{"compound": "Mg₅Te₄Se", "space_group": "P3m1, trigonal", "method": "AMSET (on r²SCAN's bands)", "photodiode electron mobility μ_n [cm²/(V s)]": 77.7, "μ_h (photodiode) [cm²/(V s)]": 27.5}
{"compound": "SiS₂F₁₂", "space_group": "R-3, rhombohedral", "method": "r²SCAN+rVV10", "heat of formation [eV per atom]": -2.3}
{"compound": "Cu3AsSe3S", "space_group": "Cm", "method": "Meep, on r²SCAN", "wire-grid polarizer extinction ratio at 365 nm [dB]": 19.1, "wire-grid polarizer transmittance at 365 nm [%]": 67}
{"compound": "V₃NiO₈", "space_group": "P1, triclinic", "method": "r²SCAN+U", "average volume per atom [Å3/atom]": 11}
{"compound": "NiLiAsO₄", "space_group": "Imma, orthorhombic", "method": "derived from harmonic phonons (r²SCAN+U, with PBEsol+U's Born charges)", "harmonic volumetric heat capacity at 298 K (r2SCAN+U) [MJ/(m³·K)]": 3.10}
{"compound": "Sn₁₅Al₃NaK₂", "space_group": "P1, triclinic", "system": "temperature: 900, bands: hse06, carriers: holes, doping: 19", "method": "r²SCAN's bands fitted to HSE06's (with spin-orbit coupling)", "SOC-included HSE06 gap of the input bands [eV]": 0.74}
{"compound": "HgSmCsTe₃", "space_group": "Cmcm, orthorhombic", "method": "r²SCAN+rVV10", "average volume per atom [Å3/atom]": 38}
{"compound": "MgSc₃C", "space_group": "Pm-3m, cubic", "method": "r2SCAN", "remark": "the magnetic order is undecided", "net spin moment [Bohr magnetons per atom]": 0.2}
{"compound": "NaScTi2O6", "space_group": "P21/m", "method": "DD-r²SCANH", "theoretical electronic band gap [eV]": 6.3}
{"compound": "Nb₂LaB₆", "space_group": "Cmmm, orthorhombic", "method": "r2SCAN", "heat of formation [eV per atom]": -0.5}
{"compound": "CdAu₆Y₂", "space_group": "Fmmm, orthorhombic", "method": "r2SCAN", "net spin moment [Bohr magnetons per atom]": 0.0}
{"compound": "Ti₄ZnN₅", "space_group": "I4/m, tetragonal", "method": "anisotropic Eliashberg theory in r²SCAN", "Tc within anisotropic Migdal-Eliashberg theory at the r2SCAN level [K]": 6.3}
{"compound": "VNaO₃ (10-11)", "space_group": "R-3, rhombohedral", "method": "r²SCAN+rVV10", "VBM depth below vacuum [eV]": 6.3}
{"compound": "CoZr₂", "space_group": "I4/mcm, tetragonal", "method": "LDA", "spin-fluctuation repulsion parameter μₛ": 0.34}
{"compound": "ZnBeO2", "space_group": "I-42d", "system": "temperature: 300", "method": "r2SCAN", "largest eigenvalue of κ_lat (r2SCAN, phonon BTE, T = 300 K) [W/m·K]": 28.27, "isotope-pure κ_ph at T = 300 K, averaged over directions (BTE, r2SCAN) [W/m·K]": 28.22, "four-phonon scattering rate of heat-carrying phonons normalized to their total rate at 300 K (Boltzmann equation, r2SCAN functional) [%]": 4.1, "κ-weighted median phonon MFP (r2SCAN, BTE, 300 K) [nm]": 155.7, "κ_ph,a (300 K, r2SCAN BTE) [W/m·K]": 28.27, "BTE-calculated b-direction phonon thermal conductivity κ_ph at 300 K in r2SCAN [W/m·K]": 28.27}
{"compound": "Zn₃Te₂Se (101)", "space_group": "Cc, monoclinic", "method": "r²SCAN+rVV10", "surface energy per unit area [J m-2]": 0.5}